Relaxed structures from a DFT study of interstitial Te in CdTe (F-43m)

They can include metastable forms, forms that only their symmetry keeps from distorting, and reference structures, such as a clean host or a free molecule. Many lattices were held, and may come from another functional. Learned potentials proposed many of the starting structures, and made any amorphous part.

A supercell with the defect (108 Cd and 109 Te atoms, charge +2), relaxed in r2SCAN:
217
Lattice="0 0 19.6721 0 19.6724 0 -19.6724 0 0" pbc="T T T"
Cd -3.297 3.293 0.01
Cd -13.127 6.612 0.026
Cd -6.549 6.562 0.01
Cd -0.052 6.609 0.016
Cd -9.826 9.832 0.011
Cd -16.407 9.852 0.004
Cd -3.291 9.855 0.011
Cd -13.102 13.092 0.021
Cd -6.554 13.112 0.012
Cd -0.001 13.11 0
Cd -9.827 16.388 0.008
Cd -3.288 16.38 0.001
Cd -6.546 19.66 0.018
Cd -9.784 3.251 0.05
Cd -16.336 16.357 0.05
Cd -13.081 19.623 0.087
Cd -0.082 19.668 0.055
Cd -16.606 3.495 0.176
Te -4.922 1.644 1.641
Te -1.653 4.928 1.638
Te -18.042 8.21 1.637
Te -4.915 8.201 1.641
Te -14.759 11.472 1.643
Te -8.19 11.47 1.641
Te -1.636 11.48 1.64
Te -18.032 14.748 1.64
Te -4.914 14.746 1.643
Te -11.471 14.752 1.637
Te -8.196 18.028 1.641
Te -18.072 1.627 1.668
Te -11.463 1.641 1.662
Te -8.18 4.927 1.657
Te -14.742 4.952 1.675
Te -11.467 8.207 1.658
Te -14.756 18.025 1.684
Te -1.672 18.012 1.672
Cd -16.4 0.007 3.308
Cd -3.299 0.009 3.29
Cd -13.112 3.271 3.301
Cd -6.542 3.286 3.293
Cd -0.041 3.298 3.301
Cd -16.414 6.598 3.303
Cd -9.828 6.563 3.288
Cd -3.285 6.57 3.288
Cd -13.116 9.845 3.284
Cd -6.552 9.837 3.283
Cd -0.008 9.845 3.286
Cd -16.399 13.106 3.284
Cd -9.826 13.111 3.271
Cd -3.275 13.111 3.284
Cd -19.669 16.381 3.285
Cd -13.097 16.366 3.301
Cd -6.558 16.381 3.273
Cd -9.815 19.662 3.295
Te -14.758 1.643 4.926
Te -8.19 1.645 4.916
Te -1.659 1.644 4.924
Te -18.048 4.931 4.91
Te -11.478 4.924 4.914
Te -4.912 4.924 4.927
Te -14.757 8.214 4.923
Te -8.191 8.197 4.919
Te -1.639 8.201 4.92
Te -18.035 11.475 4.922
Te -11.469 11.477 4.906
Te -4.912 11.472 4.917
Te -14.759 14.745 4.92
Te -8.188 14.741 4.911
Te -1.634 14.748 4.919
Te -18.041 18.033 4.92
Te -11.466 18.025 4.918
Te -4.921 18.024 4.904
Cd -6.535 0.005 6.531
Cd -0.018 0 6.544
Cd -16.411 3.297 6.539
Cd -9.827 3.292 6.537
Cd -13.117 6.568 6.543
Cd -9.827 9.846 6.542
Cd -13.116 13.096 6.539
Cd -16.405 16.383 6.545
Cd -9.823 16.377 6.542
Cd -3.288 16.384 6.538
Cd -13.108 19.662 6.537
Cd -3.279 3.294 6.571
Cd -6.553 6.563 6.557
Cd -0.01 6.569 6.563
Cd -16.407 9.837 6.564
Cd -3.279 9.838 6.558
Cd -6.55 13.106 6.553
Cd -0.001 13.111 6.559
Te -11.47 1.639 8.17
Te -4.922 1.644 8.191
Te -18.052 1.656 8.171
Te -14.772 4.935 8.173
Te -8.202 4.921 8.191
Te -1.635 4.924 8.207
Te -18.036 8.195 8.203
Te -11.484 8.213 8.172
Te -4.914 8.195 8.195
Te -14.755 11.473 8.189
Te -8.187 11.466 8.19
Te -1.635 11.472 8.194
Te -11.46 14.724 8.17
Te -4.906 14.743 8.188
Te -18.036 14.758 8.198
Te -14.75 18.024 8.178
Te -8.154 18.012 8.154
Te -1.667 18.043 8.174
Cd -9.769 0.017 9.733
Cd -16.407 0.004 9.757
Cd -3.29 0.006 9.827
Cd -19.668 3.29 9.837
Cd -13.119 3.292 9.761
Cd -6.552 3.29 9.816
Cd -16.404 6.557 9.837
Cd -9.83 6.595 9.791
Cd -3.28 6.565 9.834
Cd -13.118 9.836 9.822
Cd -6.55 9.831 9.83
Cd -0.003 9.84 9.833
Cd -16.4 13.099 9.814
Cd -9.822 13.099 9.824
Cd -3.273 13.106 9.828
Cd -13.118 16.351 9.77
Cd -6.535 16.382 9.821
Cd -0.051 16.386 9.789
Te -11.312 17.913 11.345
Te -14.769 1.652 11.414
Te -11.529 4.97 11.416
Te -18.103 18.096 11.407
Te -8.186 1.62 11.462
Te -1.657 1.658 11.464
Te -18.008 4.895 11.493
Te -4.935 4.927 11.467
Te -14.768 8.209 11.465
Te -8.202 8.194 11.467
Te -1.629 8.191 11.471
Te -18.038 11.487 11.473
Te -11.472 11.467 11.458
Te -4.901 11.46 11.465
Te -14.736 14.737 11.461
Te -8.159 14.723 11.454
Te -1.643 14.757 11.473
Te -4.921 18.037 11.468
Cd -12.995 19.604 12.696
Cd -9.733 3.456 12.912
Cd -16.626 16.267 12.884
Cd -16.351 3.274 13.133
Cd -3.302 3.291 13.098
Cd -19.661 6.557 13.099
Cd -13.118 6.614 13.108
Cd -6.565 6.565 13.107
Cd -16.407 9.846 13.104
Cd -9.828 9.842 13.1
Cd -3.271 9.824 13.106
Cd -13.104 13.079 13.112
Cd -6.53 13.091 13.107
Cd -0.022 13.105 13.11
Cd -9.755 16.324 13.145
Cd -3.301 16.38 13.099
Cd -6.539 19.663 13.125
Cd -0.084 19.659 13.107
Te -14.544 17.666 14.491
Te -18.133 1.714 14.719
Te -11.386 1.677 14.71
Te -1.685 4.961 14.726
Te -18.043 8.209 14.744
Te -4.926 8.196 14.741
Te -8.164 11.444 14.74
Te -14.754 11.468 14.749
Te -11.384 14.652 14.735
Te -4.917 1.644 14.751
Te -8.209 4.913 14.768
Te -14.761 4.957 14.756
Te -11.472 8.212 14.754
Te -1.648 11.474 14.751
Te -18.043 14.75 14.768
Te -4.917 14.747 14.753
Te -8.177 18.023 14.76
Te -1.678 18.033 14.759
Te -13.929 0.467 15.649
Cd -3.304 0.008 16.41
Cd -6.544 3.27 16.398
Cd -0.112 3.347 16.396
Cd -16.411 6.61 16.402
Cd -9.817 6.607 16.387
Cd -3.305 6.582 16.4
Cd -13.107 9.85 16.4
Cd -6.533 9.833 16.399
Cd -0.01 9.845 16.389
Cd -9.765 13.047 16.421
Cd -16.38 13.094 16.393
Cd -3.28 13.113 16.394
Cd -12.966 16.222 16.44
Cd -6.542 16.372 16.406
Cd -0.049 16.389 16.366
Cd -9.785 19.64 16.426
Cd -13.07 3.532 16.459
Cd -16.914 0.395 16.805
Te -8.181 1.636 18.042
Te -1.655 1.643 18.043
Te -4.926 4.922 18.029
Te -18.096 4.975 18.006
Te -14.756 8.214 18.036
Te -8.179 8.205 18.041
Te -1.664 8.223 18.025
Te -18.037 11.48 18.024
Te -11.465 11.465 18.044
Te -4.918 11.485 18.035
Te -14.744 14.73 18.04
Te -8.191 14.751 18.043
Te -1.639 14.752 18.035
Te -11.482 18.032 18.034
Te -4.92 18.027 18.04
Te -11.398 4.977 18.12
Te -18.091 17.969 18.122
Te -14.794 1.774 18.259
